Calculated properties

r2SCAN run on Au2IrLa5 (#55) finished: ε2^inter(3 eV) = 7.3, ε2^inter(5 eV) = 7.8
r2SCAN run on HfNbCu2Sn4 (P4mm) finished: ε2^inter(3 eV) = 19, ε2^inter(5 eV) = 13
r2SCAN run on Ir4La2Ge3Sb (#115) finished: ε2^inter(3 eV) = 12, ε2^inter(5 eV) = 9.9
r2SCAN run on CeNiGa (P-62m) finished: ε2^inter(0.5 eV) = 54, ε2^inter(0.75 eV) = 47, ε2^inter(1 eV) = 41, ε2^inter(1.25 eV) = 39, ε2^inter(1.5 eV) = 34, ε2^inter(2 eV) = 19
r2SCAN run on GaCa4P (#123) finished: ε2^inter(3 eV) = 7.0, ε2^inter(5 eV) = 5.1
r2SCAN run on Co3Mn5 (#65) finished: ε2^inter(3 eV) = 21, ε2^inter(5 eV) = 6.9
r2SCAN run on YRhAs (Pnma) finished: ε2^inter(3 eV) = 13, ε2^inter(5 eV) = 8.1
r2SCAN run on TaRh6Ga5 (Cmmm) finished: ε2^inter(3 eV) = 19, ε2^inter(5 eV) = 9.5
r2SCAN run on Sr2PtAgIn4 (Amm2) finished: ε2^inter(0.5 eV) = 44, ε2^inter(0.75 eV) = 41, ε2^inter(1 eV) = 34, ε2^inter(1.25 eV) = 27, ε2^inter(1.5 eV) = 19, ε2^inter(2 eV) = 19
r2SCAN run on RhNiLaB2C (#119) finished: ε2^inter(0.5 eV) = 11, ε2^inter(0.75 eV) = 17, ε2^inter(1 eV) = 24, ε2^inter(1.25 eV) = 25, ε2^inter(1.5 eV) = 25, ε2^inter(2 eV) = 18
r2SCAN run on SnLa3 (#221) finished: ε2^inter(3 eV) = 12, ε2^inter(5 eV) = 6.5
r2SCAN run on AuCu3-type UGe3 finished: ε2^inter(3 eV) = 18, ε2^inter(5 eV) = 11
r2SCAN run on Ga3PdRh2Sc3 (#189) finished: ε2^inter(0.5 eV) = 85, ε2^inter(0.75 eV) = 58, ε2^inter(1 eV) = 34, ε2^inter(1.25 eV) = 26, ε2^inter(1.5 eV) = 20, ε2^inter(2 eV) = 17
r2SCAN run on In8Ca3 (#12) finished: ε2^inter(0.5 eV) = 82, ε2^inter(0.75 eV) = 45, ε2^inter(1 eV) = 35, ε2^inter(1.25 eV) = 28, ε2^inter(1.5 eV) = 24, ε2^inter(2 eV) = 23
r2SCAN run on Zn2Ag9Sr3 (#71) finished: ε2^inter(0.5 eV) = 108, ε2^inter(0.75 eV) = 57, ε2^inter(1 eV) = 39, ε2^inter(1.25 eV) = 27, ε2^inter(1.5 eV) = 18, ε2^inter(2 eV) = 10
r2SCAN run on Al2NbTi (#123) finished: ε2^inter(3 eV) = 15, ε2^inter(5 eV) = 7.8